Q: What does MS-PBEl give for Ru4Ni3 (C2/m, no. 12)?
A: The electronic DOS in a window of about ±0.2 eV centered on the Fermi energy is 1.024 states/eV per atom.

Task: estimate the optB86b-vdW result for a (110) slab of HgTl (Pm-3m, no. 221) (10.6 Å film) (remark: doubtful).
Answer: electronic DOS in a window of about ±0.2 eV centered on the Fermi energy 0.510 states/eV per atom

Task: estimate the HSE result for the (010) surface of AgAuS2 (C2/m) (7.2 Å film).
Answer: electronic DOS in a window of about ±0.2 eV centered on the Fermi energy 0.360 states/eV per atom

Task: estimate the GGA-PBEsol result for a (001) slab of Mo (Pm-3n, no. 223) (10.6 Å film).
Answer: electronic DOS in a window of about ±0.2 eV centered on the Fermi energy 0.852 states/eV per atom

Q: What does GGA-PBEsol give for a (101) slab of Nb3B2 (P4/mbm, no. 127) (8.7 Å film)?
A: The electronic DOS in a window of about ±0.2 eV centered on the Fermi energy is 0.587 states/eV per atom.

Task: estimate the r²SCAN result for Mn2ZnC (R-3m, no. 166).
Answer: electronic DOS in a window of about ±0.2 eV centered on the Fermi energy 0.460 states/eV per atom, avg. Fermi velocity v_F 3.408 10⁵ m/s, near-E_F spin polarization -40.82 % and maximum local spin moment 2.578 μB

Task: estimate the HSE result for a (110) slab of NbRhCoGa (F-43m, no. 216) (10.7 Å film).
Answer: electronic DOS in a window of about ±0.2 eV centered on the Fermi energy 0.190 states/eV per atom, near-E_F spin polarization 19.98 % and maximum local spin moment 1.794 μB

Task: estimate the GGA-PBEsol result for the (110) surface of MnAu2Ga (Fm-3m) (4.5 Å film).
Answer: electronic DOS in a window of about ±0.2 eV centered on the Fermi energy 0.465 states/eV per atom and maximum local spin moment 4.196 μB

Q: What does HSE give for a (001) slab of IrPt (I4_1/amd, no. 141) (15.5 Å film)?
A: The electronic DOS in a window of about ±0.2 eV centered on the Fermi energy is 0.881 states/eV per atom.

Q: What does r2SCAN-L give for SrCuP (P-6m2, no. 187)?
A: The electronic DOS in a window of about ±0.2 eV centered on the Fermi energy is 0.217 states/eV per atom and the avg. Fermi velocity v_F is 3.191 10⁵ m/s.

Task: estimate the r²SCAN result for a (110) slab of Ti5Rh4Pt (P4/mmm, no. 123) (6.1 Å film).
Answer: electronic DOS in a window of about ±0.2 eV centered on the Fermi energy 0.864 states/eV per atom

Task: estimate the OFR2 result for WCrFeAl (F-43m, no. 216).
Answer: electronic DOS in a window of about ±0.2 eV centered on the Fermi energy 0.817 states/eV per atom, avg. Fermi velocity v_F 2.005 10⁵ m/s, near-E_F spin polarization -88.77 % and maximum local spin moment 0.799 μB

Task: estimate the r2SCAN+D3(BJ)-ATM result for ordered HfSb0.5As0.25P0.25 (P-3m1, no. 164).
Answer: electronic DOS in a window of about ±0.2 eV centered on the Fermi energy 0.211 states/eV per atom

Q: What does r²SCAN give for a (101) slab of Ti4RuPd (P4/mmm, no. 123) (5.8 Å film)?
A: The electronic DOS in a window of about ±0.2 eV centered on the Fermi energy is 1.040 states/eV per atom.

Task: estimate the r2SCAN+SOC result for a (001) slab of V2Ru2Ga (Cmcm, no. 63) (8.3 Å film).
Answer: electronic DOS in a window of about ±0.2 eV centered on the Fermi energy 0.796 states/eV per atom

Task: estimate the r2SCAN+SOC result for a (10-10) slab of La3RhPt2In3 (P-62m, no. 189) (19.9 Å film).
Answer: electronic DOS in a window of about ±0.2 eV centered on the Fermi energy 0.679 states/eV per atom

Q: What does r²SCAN give for a (10-11) slab of 4H-Ag (9.0 Å film)?
A: The electronic DOS in a window of about ±0.2 eV centered on the Fermi energy is 0.290 states/eV per atom.

Q: What does rVV10 give for a free-standing 2D crystal of NbWS2Te2 (Cm, no. 8) (1 layer)?
A: The electronic DOS in a window of about ±0.2 eV centered on the Fermi energy is 0.671 states/eV per atom.

Q: What does GGA-PBEsol give for a (010) slab of W2CoNi (C2/m, no. 12) (6.9 Å film) (remark: doubtful)?
A: The electronic DOS in a window of about ±0.2 eV centered on the Fermi energy is 1.109 states/eV per atom, the near-E_F spin polarization is -2.79 % and the maximum local spin moment is 0.907 μB.

Task: estimate the GGA-PBEsol result for a (100) slab of Mo3IrPt2 (P2/m, no. 10) (14.6 Å film).
Answer: electronic DOS in a window of about ±0.2 eV centered on the Fermi energy 0.715 states/eV per atom

Task: estimate the GGA-PBEsol result for MoRh (P4/mmm, no. 123).
Answer: electronic DOS in a window of about ±0.2 eV centered on the Fermi energy 0.519 states/eV per atom and avg. Fermi velocity v_F 7.232 10⁵ m/s

Q: What does v2-sregTM give for a (110) slab of Co3Cu2Al8 (Cmmm, no. 65) (6.5 Å film)?
A: The electronic DOS in a window of about ±0.2 eV centered on the Fermi energy is 0.567 states/eV per atom.

Task: estimate the r2SCAN+D3(BJ)-ATM result for La2AsSb (P4/mmm).
Answer: electronic DOS in a window of about ±0.2 eV centered on the Fermi energy 0.056 states/eV per atom

Q: What does r²SCAN give for the (100) surface of SrRh2Al2 (P4/nmm) (4.3 Å film)?
A: The electronic DOS in a window of about ±0.2 eV centered on the Fermi energy is 0.684 states/eV per atom.

Task: estimate the r²SCAN result for BaPd2Au (R-3m, no. 166).
Answer: electronic DOS in a window of about ±0.2 eV centered on the Fermi energy 0.328 states/eV per atom and avg. Fermi velocity v_F 8.547 10⁵ m/s

Q: What does r2SCAN+SOC give for a (100) slab of YRh2B2C (I4/mmm, no. 139) (7.5 Å film)?
A: The electronic DOS in a window of about ±0.2 eV centered on the Fermi energy is 0.299 states/eV per atom.

Task: estimate the r²SCAN result for a (010) slab of ZrAgAl (Cmcm, no. 63) (8.0 Å film).
Answer: electronic DOS in a window of about ±0.2 eV centered on the Fermi energy 0.535 states/eV per atom

Task: estimate the r²SCAN result for a (100) slab of La4RuIr (Cmmm, no. 65) (14.1 Å film).
Answer: electronic DOS in a window of about ±0.2 eV centered on the Fermi energy 0.640 states/eV per atom

Q: What does GGA-PBEsol give for a (101) slab of LaY2Sc2 (P4/mbm, no. 127) (11.5 Å film)?
A: The electronic DOS in a window of about ±0.2 eV centered on the Fermi energy is 1.667 states/eV per atom.

Task: estimate the r²SCAN result for a (010) slab of Fe3Si4 (C2/m, no. 12) (3.6 Å film).
Answer: electronic DOS in a window of about ±0.2 eV centered on the Fermi energy 0.517 states/eV per atom, near-E_F spin polarization -25.04 % and maximum local spin moment 2.667 μB

Task: estimate the r²SCAN result for the (100) surface of GdRuSi (P4/nmm) (4.2 Å film).
Answer: electronic DOS in a window of about ±0.2 eV centered on the Fermi energy 0.906 states/eV per atom, near-E_F spin polarization 6.56 % and maximum local spin moment 6.899 μB

Q: What does r²SCAN give for a (10-10) slab of Ti2Pt3Cu3 (R32, no. 155) (10.1 Å film)?
A: The electronic DOS in a window of about ±0.2 eV centered on the Fermi energy is 0.586 states/eV per atom.